Simulation summary

Task: estimate the r2SCAN, contact part result for iron(III) fluoride (space group Im-3, cubic) (element: Fe).
Answer: contact hyperfine field at Fe 36.5 T